First-principles data

Task: estimate the r2SCAN+rVV10 result for the reaction O-SiH(NMe2)2* + OH → O-Si(NMe2)2(OH)* + H (ligand's substitution by a radical; following O-H* + SiH(NMe2)3 → O-SiH(NMe2)2* + HNMe2; the grafted Si is bonded to one O of the surface) on hydroxylated (101) surface of α-cristobalite SiO₂, 4.9 OH nm⁻², all single silanols (slab model with a 1.63 nm² lateral cell).
Answer: q_Bader of the reacting Si atom at the TS 3.24 e, q_Bader of the reacting H atom at the TS -0.21 e and q_Bader of the reacting O atom at the TS -1.42 e